ωB97X-D3(BJ) run on gaseous LaCp2(SH)⁺, doublet, cation of: bis(cyclopentadienyl)(sulfanyl)lanthanum finished: Hirshfeld charge on La = 0.79 e, least positive Hirshfeld charge on one cyclopentadienyl ligand = -0.01 e, most positive Hirshfeld charge on one cyclopentadienyl ligand = 0.15 e, Hirshfeld partial charge of the hydrosulfido ligand = 0.07 e, net Hirshfeld spin population at the La site = 0.02, lowest Hirshfeld spin population on one cyclopentadienyl ligand = 0.00